DFT results

- Pr3HoO6 (space group R-3), Ca on Pr's site: r2SCAN, against HSE06's band edges (remark: 4f levels left out) depth of the defect's deepest level from the nearer band edge 0.87 eV, defect acceptor level above the valence band edge 0.87 eV
- rutile TiO2 (space group P42/mnm), interstitial Mg: r2SCAN, against HSE06's band edges depth of the defect's deepest level from the nearer band edge 0.13 eV
- MgZnTe2 (space group P-4m2), Sb on Te's site: r2SCAN+rVV10, against HSE06's band edges depth of the defect's deepest level from the nearer band edge 0.89 eV, donor ionisation energy (E_C − E_D) 2.44 eV, dopant acceptor ionization energy E_A − E_V 0.89 eV
- Sc4Hf3O12 (space group P-1), interstitial Mg: r2SCAN, against HSE06's band edges depth of the defect's deepest level from the nearer band edge 0.92 eV